Simulation summary

Calculations on interstitial phosphorus in titanium disilicide (TiSi2) (space group Fddd, #70) (another low site, P takes a site of Si and pushes that atom out, P next to 5 Si and 5 Ti, host Si displaced off the lattice sites, 0.21 Å from the nearest ideal Si site) with DFT-r2SCAN yield a closest P-Si contact of 2.33 Å and a closest P-Ti contact of 2.41 Å.